Calculated properties

Within r2SCAN+rVV10, the reaction GeH3* → GeH* + H2(g) (elimination from an adsorbed fragment; the group's H leaves with one of its own H atoms) at two bonded surface atoms (Si-GeH3 and Si-H) on otherwise H-covered Si(110) (1.25 nm² cell) (remark: not checked against measurements; a higher saddle may lie on the way; the saddle covers only part of the step; the surface rearranged as it relaxed) is found to have an activation barrier of 1.71 eV and a reverse barrier (from the adsorbed products) of 0.41 eV.

The reaction O-AlCl2* + NH3 → O-AlCl(NH2)* + HCl (co-reactant's ligand exchange; following O-H* + AlCl3 → O-AlCl2* + HCl; the grafted Al is bonded to one O and one OH of the surface) on OH-terminated α-cristobalite SiO2(101), 4.9 single SiOH/nm² (1.63 nm² surface cell) was studied in RPBE//r2SCAN+rVV10 (remark: r2SCAN+rVV10 missed its lab check on barriers; a higher saddle may lie on the way; no saddle was found), where its activation barrier (from the adsorbed state) equals 1.23 eV.

Within ωB97M-V//r2SCAN+rVV10, the etch step (*N)2Si(OH)2 + H2O(g) → (*N)Si(OH)3 + *NH (H2O breaking the Si-N back bond; once the site has reacted with 1 H2O; the site also has a dative bond to *NH2) on β-phase Si3N4(0001) with mixed surface termination, 6.0 NH2 plus 6.0 NH per nm² (1.50 nm² surface cell) (remark: r2SCAN+rVV10 missed its lab check on barriers; a higher saddle may lie on the way; a lower path may exist) is found to have an activation barrier (from the adsorbed state) of 1.26 eV and a transition-state energy (relative to the separated reactants) of 0.70 eV.

Within RPBE//r2SCAN+rVV10, the etch step Cl2(g) → Cl (on a further Ge) + Cl (on a further Si), with the surface's Si-Ge parted (the first reaction of Cl2 near the Si-Ge dimer bond of (*Ge)2(*GeH)SiH) on H-terminated Si0.5Ge0.5(100)-(2×1) surface with one H per dimer atom (one Ge at the site coordinated before the step to H at 1.54 Å and Si at 2.40, 2.41 and 2.44 Å, 1.22 nm² simulation cell) (remark: r2SCAN+rVV10 missed its lab check on barriers; another bond may react more easily; one random arrangement of the alloy) is found to have an activation barrier (from the adsorbed state) of 0.34 eV, a transition-state energy (relative to the separated reactants) of 0.43 eV, a reverse barrier of 2.84 eV and an overall barrier (largest rise from any state to a later one) of 0.43 eV.

The etch step Br2(g) → Br (on 1 Mg) + Br (on 1 O) (Br2 breaking its Br-Br bond) on bare MgO(100) (1.41 nm² cell) was studied in RPBE//r2SCAN+rVV10 (remark: not checked against measurements), where its activation barrier (from the adsorbed state) equals 1.28 eV, its transition-state energy (relative to the separated reactants) equals 0.88 eV and its overall barrier (largest rise from any state to a later one) equals 1.28 eV.

The reaction [C4H9O3P]H* + MoF6 → [C4H9O3P]MoF5* + HF at a full inhibitor layer of butylphosphonic acid (bound by BuPO3H2 → PC4H10O3* + ½ H2; 5.6 per nm²) on bare TiN(100) slab (1.78 nm² supercell) was studied in rev-vdW-DF2//r2SCAN+rVV10 (remark: not checked against measurements; from a constrained structure, not a true saddle; its electronic state is in doubt; the adsorbed precursor is ionized, so this holds only at about one per cell), where its activation barrier (from the adsorbed state) equals 4.53 eV.